Calculated properties

1. tetragonal Mg<sub>3</sub>La<sub>4</sub>Ag (P4/mmm), point defect La<sub>i</sub><sup>0</sup>, cell size N<sub>atoms</sub> = 32: PBEsol maximum host-atom displacement 1.396 Å
2. InGa3N2As2 (Cmm2), neutral Ga vacancy (site 1 of 2), 32-atom cell: r²SCAN maximum host-atom displacement 0.473 Å